Simulation summary

TASK on r²SCAN geometries gives rutile GeO₂ (P42/mnm) with Ti/(Ti+Ge) = 4.17% (1.5×10²¹ cm⁻³) (neutral dopants arranged periodically, fixed undoped r2SCAN cell, without spin-orbit interaction) (remark: not checked against measurements) a theoretical undoped host band gap of 3.386 eV. HSE06 on r²SCAN geometries predicts that Ti-substituted 4H-SiC (P63mc, 2.78% of Si atoms replaced, dopant density 1.3×10²¹ cm⁻³) (r2SCAN cell dimensions of the dopant-free crystal, periodic neutral dopants, k site 4-fold coordinated by C, local point group 3m, spin-orbit effects excluded) (remark: not checked against measurements) has a theoretical undoped host band gap of 3.137 eV. TASK on r²SCAN geometries predicts that Zn2SnO4 (P4122) with Hf on 12.5% of the Zn sites (3.1×10²¹ cm⁻³) (periodic array of neutral dopants, site beside 6 O, at the undoped r2SCAN lattice, site symmetry 1, no spin-orbit coupling) (remark: not checked against measurements) has a theoretical undoped host band gap of 2.893 eV. HSE06 on r²SCAN geometries predicts that MgZnO2 (Pmc21) with Ge on 6.25% of the Mg sites (1.3×10²¹ cm⁻³) (ordered alloy, periodic array of neutral dopants, at the undoped r2SCAN lattice, no spin-orbit coupling) (remark: not checked against measurements) has a theoretical undoped host band gap of 3.844 eV and an energy separation of filled and empty bands in the doped crystal at the calculated k-points of 2.353 eV. TASK on r²SCAN geometries gives ZnSe (F-43m) with P on 6.25% of the Se sites (1.4×10²¹ cm⁻³) (periodic array of neutral dopants, at the undoped r2SCAN lattice, no spin-orbit coupling) (remark: not checked against measurements) a theoretical undoped host band gap of 2.808 eV.